* NbPt3 (I4/mmm), neutral Pt vacancy (site 1 of 2), 36-atom cell, Pt-rich: PET-OMat-S (machine-learned potential) formation enthalpy 1.47 eV
* monoclinic ordered BiSbSe1.5Te1.5 (C2/m), neutral Bi on the Se site (6-fold site), supercell size: 30 atoms, reference: pure elements: PBEsol+D3(BJ) (remark: doubtful: it includes the strain energy of another functional's geometry) formation enthalpy 1.41 eV